First-principles data

Compound & Symmetry & Case & Functional & Remark & Result \\
\hline
TiNbGa6 & P4/mmm & - & r²SCAN+rVV10 & - & atomic volume 15.4 Å3/atom \\
orthorhombic Cs$_2$Ag$_2$ZnHgSe$_4$ & C222 & - & rev-vdW-DF2 & doubtful: it includes the strain energy of another functional's geometry & E$_f$ -0.61 eV per atom \\
tetragonal Au$_3$Pt & I4/mmm & - & r²SCAN+SOC & - & atomic volume 16.8 Å3/atom \\
orthorhombic TiTa$_3$Si$_2$ & Fmm2 & +0.5% biaxial strain in the (001) plane & PET-OMat-S (machine-learned potential) & - & E$_{strain}$ 0.860 meV per atom; average in-plane stress (tensile positive) 1.740 GPa \\